GGA-PBE gives InAl$_2$GaPAs$_3$ [Pm] ((001) in-plane biaxial strain of +1.5%) a cell volume per atom of 24.8 A^3/atom.
GGA-PBEsol predicts that a free-standing 2D crystal of tungsten telluride has an electronic DOS in a window of about ±0.2 eV centered on the Fermi energy of 0.167 states/eV per atom.